DFT results

crystal  symmetry  system  functional  remark  result
MoP  P-6m2  Ge migration by the vacancy mechanism, on Mo's site, paired with a vacancy of Mo  optB86b-vdW on r²SCAN geometries  not checked against measurements; a structure wasn't relaxed in its final electronic state  vacancy–solute binding energy, positive for attraction 0.29 eV
TiN(001)/amorphous SiO2/TiN(001) with an excess of 1.7 O atoms nm⁻²  -  O atom (bonded to 1 Si at 1.59 Å and 1 Ti at 1.88 Å with an angle of 148°; 3.2 Å from the defect's centre; 2.1 Å into the amorphous SiO2 from the electrode's outer plane) at O on N's site (in the electrode's outer plane) in a stack  LAK ΔSCF on r²SCAN geometries  atoms' shifts narrowly missed their lab check; one small model of the interface; the shift's zero is unsure by a few tenths of an eV  E_B(O 1s) − ⟨E_B⟩(O 1s in defect-free amorphous SiO2, 3–5.5 Å from the metal) -1.83 eV
ferroelectric orthorhombic HfO2  -  F_O-F_O complex, charge +1, spin 1/2, on the O site with 3 Hf at a mean 2.10 Å and the O site with 3 Hf at a mean 2.10 Å, about C1 symmetry, nucleus: Hf with 7 O at 2.04 to 2.27 Å, 5.8 Å from the atom with the most spin  DD-PBE0 on HSE06 geometries  hardly checked against measurements for such a metal; this charge is never the stable one; the electron may be partly the host's own; the orbital term is left out, and may be large; the isotropic part lacks core polarization  ¹⁷⁷Hf Fermi contact hyperfine interaction 14.4 MHz; ¹⁷⁷Hf dipolar HFC A_dip (A∥ = A_iso + 2A_dip) 0.42 MHz
bare Mo(110)  -  Hf atom (bonded to 3 N and C, and to 3 Mo of the surface) of intact adsorbed HfCp(NMe2)3, coverage 0.89 per nm²  RPBE ΔSCF on r²SCAN+rVV10 geometries  not checked against measurements; partly dissociated, with a bond stretched by over 18%; less sure for a transition metal in a compound  core-level Hf 4f7/2 binding-energy shift (relative to Hf bonded to 3 N and 5 C in gaseous HfCp(NMe2)3, after adding the adsorbate-free surface's work function) -0.79 eV
aqueous oxidation of the Si-P bond of Si(OH)3-PH2 (a cluster model of phosphorus-doped silicon) by HO2⁻  -  explicit solvation by 3 extra waters, 1 molar etchant, oxidation in more than one elementary step  ωB97M-V/SMD//B3LYP-D4  this method missed its lab check  reactant complex (RC) electronic energy relative to infinitely separated reactants -79.9 kJ/mol; electronic energy of TS1 (Si–O bond formation) relative to the isolated reactants -48.5 kJ/mol; E_el(INT1, adduct) − E_el(separated reactants) -73.8 kJ/mol; electronic energy of TS2 (Si-P bond cleavage) relative to the separated reactants -53.9 kJ/mol; electronic energy of IM2 (bond cleaved, new group attached to the centre) with respect to the isolated reactants -72.5 kJ/mol; electronic energy of the third transition state relative to the separated reactants (P-O forms and O-O breaks) -22.2 kJ/mol
GaP (gallium phosphide)  -  point defect Sn_P, charge 0, spin 1/2, about C1 symmetry, nucleus: P with 4 Ga at 2.36 to 2.38 Å, 3.82 Å from the atom with the most spin  HSE06  the isotropic part lacks core polarization  ³¹P Fermi contact hyperfine constant 48.4 MHz; dipolar ³¹P hyperfine coupling T (A∥ = A_iso + 2T) 20.3 MHz
4H-SiC(000-1), with one H on each top C atom, after adsorbing 4.1 HCl per nm²  -  0.98 nm² cell  r²SCAN+rVV10  a rebuilt layer, which a real surface needn't reach; on the hexagonally stacked one of this polytype's two terraces  initial mean Bader charge of surface Si later bonded to 1 added Cl 2.91 e; average Bader charge on surface Si atoms with 1 added Cl, after surface modification 2.91 e; ⟨d(Si–C)⟩ of the intact back bonds before modification for surface Si bonded to 1 of the added Cl atoms 1.873 Å; avg. Si-C back bond length, modified surface, intact bonds, surface Si with 1 added Cl 1.876 Å
a-In–Ga–Zn–O with cation ratio In:Ga:Zn = 1:3:6  -  Zn atom (with a share of the trapped electrons; neighbours O at 2.01, 2.16 and 2.20 Å; nearest metal Zn at 2.39 Å; 2.74 Å from the defect) at interstitial H (charge -1; as a hydroxyl; nearest metals Zn at 2.3 Å, Zn at 2.5 Å, Ga at 2.6 Å, Ga at 2.6 Å and Zn at 2.7 Å)  r²SCAN ΔSCF  not checked against measurements; a learned potential made the glass; it may ionize in a larger cell; metals trap two of the electrons, and in HSE06 such forms are almost never as stable as charge +1; without the cell's charged background, about 0.2 eV higher per unit of positive charge  Zn 2p BE shift vs. mean Zn BE of the defect-free film -0.14 eV
GaN (gallium nitride)  No. 186  N primary knock-on atom (PKA), wurtzite phase, PKA bonded to 4 Ga, 192 atoms, T = 0 K, launched ~3° off [000-1] and 3° off the vector to a bonded neighbor, aimed to miss the Ga atom 1.9 Å ahead by 0.1 Å  r²SCAN molecular dynamics  not checked against measurements; the pseudopotentials are a few % off in the closest collision  displacement threshold energy E_d for creating a stable defect of any kind 70.8 eV; threshold displacement energy for Frenkel pair formation (not necessarily involving the struck atom) 70.8 eV
one extra Ni atom in porous carbon-doped silicon oxide (SiCOH) with two methyl groups for each three Si  -  q = 0, mean over supercells  r2SCAN  the glass is a bond-switching model; a saddle is unconfirmed  Q_Bader(Ni) at the saddle point of the migration path 0.35 e; total magnetic moment at the transition state of migration 0.0 μB; distance between Ni and the closest neighboring atom in the activated state of migration 1.47 Å; strain energy of the glass at the transition state of migration 3.72 eV
Mo occupying a Si site at the coincidence-site-lattice Σ5 (310)[001] symmetric tilt boundary in fluorite CoSi2  -  Γ = 1/0.89 atoms/nm²  PBEsol  not checked against measurements; the fracture surfaces are metastable  Rice-Wang ΔW_sep per solute, most favorable free-surface site on either side of the fracture (< 0 embrittling) -1.34 eV
α-Al2O3  No. 167  point defect C_O, spin-polarized, total moment 1 μB at charge state -1 and 0 μB at charge state -2, not the lowest-energy structure but a metastable one at charge state -2  r²SCAN + one-dimensional multiphonon theory with HSE06 coupling  other routes probably dominate; such values missed their lab check badly, and real capture can be far faster  σ_n(T = 300 K) for direct multiphonon capture of an electron at a defect of charge -1 5.2e-23 cm²